## Al [Fm-3m], Mn-N pair (Mn on Al's site and interstitial N), 108-site supercell
DFT-r2SCAN results
remark: not checked against measurements; may not be converged with the k-mesh
Eb of the most stable configuration found (Eb > 0 for attraction): 0.057 eV

## Y adatom on a free-standing 1H-MoSe2 monolayer with a V_Se2 column vacancy (top and bottom Se of the same column missing)
rev-vdW-DF2 on r²SCAN+rVV10 geometries results
remark: the same calculation in r2SCAN+rVV10 missed its lab check
Eb at the lowest-energy site, relative to the free atom (positive = bound): 4.83 eV
transition-state energy for penetration relative to the free atom: -2.06 eV
energy at the global minimum site vs. adatom on the pristine sheet: -2.79 eV
ETS for penetration vs. adatom on the pristine sheet: -0.02 eV

## one Mn atom on free-standing monolayer 1H-WSe2 with two neighbouring empty Se columns
HSE06+rVV10 on r²SCAN+rVV10 geometries results
remark: the same calculation in r2SCAN+rVV10 missed its lab check
Eb at the lowest-energy site, relative to the free atom (positive = bound): 3.08 eV
transition-state energy for penetration relative to the free atom: -1.29 eV
energy at the global minimum site vs. adatom on the pristine sheet: -2.81 eV
ETS for penetration vs. adatom on the pristine sheet: -1.02 eV

## lone palladium (Pd) atom on free-standing pristine monolayer h-BN, lattice stretched 6% in both in-plane directions
r²SCAN+rVV10 results
remark: this method missed its lab check
Eb at the lowest-energy site, relative to the free atom (positive = bound): 1.62 eV
transition-state energy for penetration relative to the free atom: 2.34 eV
lowest-energy-site energy with respect to bulk palladium: 2.82 eV
ETS for penetration vs. bulk Pd: 6.78 eV

## Mo [Im-3m, #229], H-N interstitial pair, cell with 108 lattice sites, solute–solute distance 3.22 Å, 1 bridging host atom, H 4-fold and N 6-fold coordinated to Mo
RPBE on rescaled r²SCAN geometries results
remark: not checked against measurements; the interaction reaches far, so further shells and periodic images may matter
binding energy of the complex (positive if association is favoured): 0.042 eV

## Cu [Fm-3m], B-P pair (interstitial B and P on Cu's site), 108-site supercell
PBEsol on rescaled r²SCAN geometries results
remark: not checked against measurements; the lone B has another site of nearly the same energy
Eb of the most stable configuration found (Eb > 0 for attraction): 0.403 eV

## one Se atom on free-standing monolayer h-BN with a divacancy
HSE06-D3(BJ) on r²SCAN+rVV10 geometries results
remark: barely checked against measurements
Eb (most stable site, vs. free atom, positive when bound): 6.18 eV
energy relative to an adatom on the pristine sheet (at its deepest site): -5.70 eV

## single Ir atom on free-standing graphene with a four-atom hole made by removing one C and the three atoms bonded to it, whose 6 rim atoms each carry one H
HSE06+rVV10 on r²SCAN+rVV10 geometries results
remark: the same calculation in r2SCAN+rVV10 missed its lab check; a lower state that displaces an atom of the sheet isn't counted
Eb at the lowest-energy site, relative to the free atom (positive = bound): 2.98 eV
energy at the global minimum site vs. adatom on the pristine sheet: -1.81 eV